Computed values

According to r²SCAN, SrAu₂Zn₂In (P-3m1) has a product of resistivity and electron mean free path along the least favourable axis of 34.1 ×10⁻¹⁶ Ω m².
At the r²SCAN level, LaMg5Ru2 (P42/ncm) shows a product of resistivity and electron mean free path along the least favourable axis of 36.7 ×10⁻¹⁶ Ω m².
According to r²SCAN, TiGeSb (P4/nmm) has a product of resistivity and electron mean free path along the least favourable axis of 48.2 ×10⁻¹⁶ Ω m².
According to r²SCAN, Y₂ZrIn₃ (P4/mmm) has a product of resistivity and electron mean free path along the least favourable axis of 29.8 ×10⁻¹⁶ Ω m².
According to r²SCAN, Y₅Ni₂Sb (I4/mcm) has a product of resistivity and electron mean free path along the least favourable axis of 30.4 ×10⁻¹⁶ Ω m².
At the r²SCAN level, MgNi2Ga2 (P-3m1) shows a product of resistivity and electron mean free path along the least favourable axis of 9.82 ×10⁻¹⁶ Ω m².
According to r²SCAN, Hf₂ZrNi₉ (P4/mmm) has a product of resistivity and electron mean free path along the least favourable axis of 57.6 ×10⁻¹⁶ Ω m².
According to r²SCAN, Zr₂AuP (R-3m) has a product of resistivity and electron mean free path along the least favourable axis of 24.5 ×10⁻¹⁶ Ω m².
At the r²SCAN level, Mg₈NiSn₂ (Immm) shows a product of resistivity and electron mean free path along the least favourable axis of 26.6 ×10⁻¹⁶ Ω m².
According to r²SCAN, Zr₃Ir₂PdAl₃ (P-62m) has a product of resistivity and electron mean free path along the least favourable axis of 59.9 ×10⁻¹⁶ Ω m².
At the r²SCAN level, LaGa6 (P4/nbm) shows a product of resistivity and electron mean free path along the least favourable axis of 50.0 ×10⁻¹⁶ Ω m².
According to r²SCAN, PdCu₅Zn₄ (C2/m) has a product of resistivity and electron mean free path along the least favourable axis of 9.15 ×10⁻¹⁶ Ω m².
At the r²SCAN level, FeNi₉Pt₂ (P4/mmm) shows a product of resistivity and electron mean free path along the least favourable axis of 10.8 ×10⁻¹⁶ Ω m² and a transport spin polarization P_t of 56 %.
At the r²SCAN level, Y2TaB6 (P6/mmm) shows a product of resistivity and electron mean free path along the least favourable axis of 16.5 ×10⁻¹⁶ Ω m².
At the r²SCAN level, Ca₅LaPt₆ (Cmmm) shows a product of resistivity and electron mean free path along the least favourable axis of 28.1 ×10⁻¹⁶ Ω m².
According to r²SCAN, V₄Mo₂C₃As₃ (C2/c) has a product of resistivity and electron mean free path along the least favourable axis of 16.7 ×10⁻¹⁶ Ω m².
At the r²SCAN level, ScNiGe₃ (Cmmm) shows a product of resistivity and electron mean free path along the least favourable axis of 53.0 ×10⁻¹⁶ Ω m².
According to r²SCAN, Sc₆Rh₂Au (Immm) has a product of resistivity and electron mean free path along the least favourable axis of 46.9 ×10⁻¹⁶ Ω m².
According to r²SCAN, Y10Ga3Sb3 (P-62m) has a product of resistivity and electron mean free path along the least favourable axis of 70.5 ×10⁻¹⁶ Ω m² and a transport spin polarization P_t of 23 %.
At the r²SCAN level, Ni₂Cu₃In (P6/mmm) shows a product of resistivity and electron mean free path along the least favourable axis of 10.9 ×10⁻¹⁶ Ω m².
At the r²SCAN level, Au₂Zn₅ (C2/c) shows a product of resistivity and electron mean free path along the least favourable axis of 13.4 ×10⁻¹⁶ Ω m².
At the r²SCAN level, Zr₄AuGaC₂ (P-6m2) shows a product of resistivity and electron mean free path along the least favourable axis of 34.1 ×10⁻¹⁶ Ω m².
According to r²SCAN, Ni₃Pt₁₃ (Amm2) has a product of resistivity and electron mean free path along the least favourable axis of 9.28 ×10⁻¹⁶ Ω m² and a transport spin polarization P_t of 23 %.
At the r²SCAN level, Pd₇AlGe₂ (I4/mmm) shows a product of resistivity and electron mean free path along the least favourable axis of 19.3 ×10⁻¹⁶ Ω m².